Task: estimate the vdW-DF3-opt1 result for intermetallic Ti3InAl2 (P4/mmm, no. 123).
Answer: density of states within about 0.2 eV of the Fermi energy 0.866 states/eV per atom